Computed values

Formula	Space group	Method	Remark	E_form [eV per atom]
Mo3Ti	Fm-3m, No. 225	MACE-MPA-0 (machine-learned potential)	-	-0.12
Zn4SiGeO8	F-43m	r2SCAN meta-GGA	-	-1.93
Cu2NbTi3	P4/mmm, No. 123	PET-OMat-S (machine-learned potential)	-	-0.03
Pb2Co	I4/mcm, No. 140	DFT (PBEsol)	-	0.26
K2Cs2OIBr	I4mm, No. 107	MACE-MPA-0 (machine-learned potential)	-	-1.53
YZrTe	P4/nmm	r2SCAN+SOC	-	-0.97
MoWNb2C4	P3m1, No. 156	r2SCAN meta-GGA	-	-0.23
CdAgCuGeS3Se	P1, No. 1	DFT-LDA	-	-0.41
Al3P2As	P3m1, No. 156	PET-OMAD-S (machine-learned potential)	-	-0.52
GaAg2BaGe	I4mm, No. 107	r2SCAN meta-GGA	-	-0.35
Mg2SnNa2Te4	C2/m, No. 12	r2SCAN meta-GGA	-	-0.84
Cs2AgTlCl6	Fm-3m	DFT-LDA	doubtful: it includes the strain energy of another functional's geometry	-1.44
Sn2CdPb3S6	C2/m, No. 12	MS1	doubtful: it includes the strain energy of another functional's geometry	-0.42
AlInO3	R-3, No. 148	DFT (PBEsol)	-	-2.32
MgV4AlC2	P-6m2	MACE-MPA-0 (machine-learned potential)	-	-0.41
CaRh2GaGe	I4mm	DFT (PBEsol)	-	-0.77
CdAgSr2	Amm2, No. 38	PET-OMAD-S (machine-learned potential)	-	-0.27
K2C4N4IBr	C2/m, No. 12	r2SCAN meta-GGA	-	0.00
PtLaSb	I41md, No. 109	r2SCAN+rVV10+SOC	doubtful: it includes the strain energy of another functional's geometry	-1.26
Al3PtLu2	R-3m, No. 166	r2SCAN meta-GGA	-	-0.87
K2CoO2F	P-3m1	DFT (PBEsol)	-	-1.62
LiAg5In2Al4Se12	I-4	DFT (PBEsol)	-	-0.59
PbSn2Te3	P6322, No. 182	PET-OMat-S (machine-learned potential)	-	-0.30
TiSiO4	C2221, No. 20	HSE06 hybrid DFT	-	-3.04